First-principles data

TiTa2Nb2 (C2/m), (100) surface, 20.0 Å film; r2SCAN; workfunction: 3.85 eV
ScAlGe (P4/nmm), neutral Sc self-interstitial, 24-atom cell, μ<sub>i</sub> = μ<sub>i</sub>(pure element); PBEsol; defect formation energy: 4.22 eV
Na<sub>2</sub>LaBiTe<sub>4</sub> (P2/m), neutral Na vacancy (site 2 of 2), 32-atom cell, μ<sub>i</sub> = μ<sub>i</sub>(pure element); LDA (remark: doubtful: it includes the strain energy of another functional's geometry); defect formation energy: 2.99 eV
scheelite CaWO<sub>4</sub>, Ru substituting for Ca, 25% Ru-doped; HLE17 (remark: doubtful: the run may have ended in a false, metastable or unconverged electronic or spin state); net spin magnetisation per cell: 0.000 Bohr magnetons; largest single-site spin moment (m<sub>max</sub>): 0.035 Bohr magnetons
La<sub>6</sub>BiSb<sub>3</sub>Te<sub>2</sub> (P-1), Y substituting for La (next to 1 Bi, 3 Sb and 2 Te), substituted fraction x = 1/18; r2SCAN; ΔE<sub>sub</sub>: 0.47 eV
Ca<sub>3</sub>Ga<sub>5</sub> (P2<sub>1</sub>/m); PBEsol; density of states N(E) averaged over approximately E<sub>F</sub> ± 0.4 eV: 0.328 states/eV per atom
Ta<sub>5</sub>Ru<sub>3</sub> (P4/mmm); r2SCAN; length of lattice vector a: 3.171 Å; c-axis lattice parameter: 12.96 Å; crystallographic density D<sub>x</sub>: 15.39 g/cc; mean nearest-neighbor separation: 2.745 Å; minimum interatomic distance: 2.740 Å
ZrS (P4/nmm), (100) surface, 12.5 Å film; MS1; density of states N(E) averaged over approximately E<sub>F</sub> ± 0.2 eV: 0.474 states/eV per atom